Simulation summary

AuCuSn$_8$ (C222, No. 21) by PET-MAD-S 1.6 (machine-learned potential) → bulk modulus 54 GPa